tetragonal TlCu2Se2 [I4/mmm] was studied in HSEsol, where its D_calc equals 8.06 g/cm3 and its E_compound − E_competing phases equals 12 meV atom⁻¹.

orthorhombic Tl2PtSe2 [Pbam] was studied in r2SCAN, where its D_calc equals 9.54 g/cm3 and its cohesive energy equals 3.44 eV/atom.